Calculated properties

hafnium fluoride [Fmmm], no spin | r2SCAN | E_form -3.98 eV per atom [lab value: HfF4 (monoclinic, C2/c): formation enthalpy -461.4 kcal/mol (298 K)]
Sc2O3 [R-3c], no spin | r2SCAN | E_form -3.82 eV per atom [lab value: Sc2O3 (Ia-3): formation enthalpy -1905 kJ/mol, or -3.949 eV/atom]
SrCuO2 [P42/mmc] | r2SCAN+U | E_form -1.95 eV per atom
LiBiO2 [P4mm] | r2SCAN+rVV10 | E_form -1.55 eV per atom